Formula; Symmetry; System; Functional; Remark; Result
tetragonal YMn2Ge2; I4/mmm; (100) facet, film thickness 7.8 Å; DFT-HSE06; -; "N(E) within ~0.2 eV of EF 0.378 states/eV per atom; spin polarisation in the vicinity of the Fermi level 2.98 %; largest on-site spin moment 3.882 μ_B"
rhombohedral TiSe2 (titanium diselenide); R-3m; 2D slab, 3-layer; HSE06+D3(BJ); -; N(E) within ~0.2 eV of EF 0.109 states/eV per atom
tetragonal TiWCr2N2; P4mm; (110) facet, film thickness 8.3 Å; DFT-HSE06; -; N(E) within ~0.2 eV of EF 0.268 states/eV per atom
tetragonal Pt5Al; P4/mmm; -; LDA+SOC; -; N(E) within ~0.2 eV of EF 1.007 states/eV per atom
rhombohedral VSe2 (vanadium diselenide); R3m; 2D slab, 1 layer thick; DFT (LDA); -; "N(E) within ~0.2 eV of EF 0.518 states/eV per atom; spin polarisation in the vicinity of the Fermi level -6.55 %; largest on-site spin moment 0.796 μ_B"
monoclinic Sc3Zn4Al2; C2/m; (110) facet, film thickness 7.7 Å; DFT-PBEsol; -; N(E) within ~0.2 eV of EF 0.865 states/eV per atom
MgZr2Au3; P4/mmm; (101) surface, 11.9 Å film; DFT (LDA); -; N(E) within ~0.2 eV of EF 0.851 states/eV per atom
tetragonal CdSn4Te5; I4; -; r2SCAN+SOC; -; N(E) within ~0.2 eV of EF 0.107 states/eV per atom
Au3Sn2Sb2; C2/m; -; DFT-PBEsol; -; N(E) within ~0.2 eV of EF 0.412 states/eV per atom
monoclinic Au3InAl; P21/m; -; v2-sregTM; -; N(E) within ~0.2 eV of EF 0.278 states/eV per atom
HfTi3C2N2; R3m; -; HSE12; -; N(E) within ~0.2 eV of EF 0.234 states/eV per atom
monoclinic LaPtGe3; P2/m; (100) facet, film thickness 4.2 Å; DFT-HSE06; -; N(E) within ~0.2 eV of EF 0.463 states/eV per atom
tetragonal CaScSe2; P4/mmm; -; r2SCAN+rVV10; -; "N(E) within ~0.2 eV of EF 0.422 states/eV per atom; mean magnitude of the group velocity on the Fermi surface 5.580 10⁵ m/s"
monoclinic RuCu5; C2/m; (100) facet, film thickness 15.4 Å; optB88-vdW; -; N(E) within ~0.2 eV of EF 0.525 states/eV per atom
Sc5MnCu4; P4/mmm; -; DFT (LDA); doubtful: the run may have ended in a false, metastable or unconverged electronic or spin state; "N(E) within ~0.2 eV of EF 1.266 states/eV per atom; largest on-site spin moment 0.000 μ_B"
Ba3As; R-3m; (11-20) surface, 6.9 Å film; DFT-HSE06; -; N(E) within ~0.2 eV of EF 0.473 states/eV per atom